When wurtzite Al0.75Sc0.25N with La on 8.33% of the cation sites ((0001) film at 0% biaxial strain, one quasi-random Al32Sc12La4N48 cell) is calculated with r2SCAN+rVV10, the average Born dynamical charge of N transverse to the c axis is -2.84 e and the mean Z*_zz of N (z ∥ c) is -2.98 e.
We ran r2SCAN ΔSCF on r2SCAN+rVV10 geometries on a surface In atom (bonded to 4 O, and to Cl of the adsorbate; 1.3 Å below the adsorbate-free surface's top heavy atom) beside reacted HCl (split into Cl (on In) and H (on O)) on a-InGaZnO4 (6.9 OH/nm²) (surface coverage 0.86 nm⁻²) (remark: its lab check passed, but had no case like this; one small patch, and a learned potential made the glass; the surface is metastable, as it has a lower form; its calibration, in a metal, may not carry over; other products may be lower) and found that its In 3d5/2 core ionization energy (relative to the vacuum level of the surface with no adsorbate, calibrated using one experimental peak) is 449.63 eV.